gas-phase dissociative ionization e⁻ + GaMe2(dmae) → GaMe2 + dmae⁺ (rearranged) + 2 e⁻, dmae: 2-dimethylaminoethoxo by PBE0-D3(BJ)//ωB97X-D3(BJ) (remark: not checked against measurements) → thermochemical threshold at 0 K 9.49 eV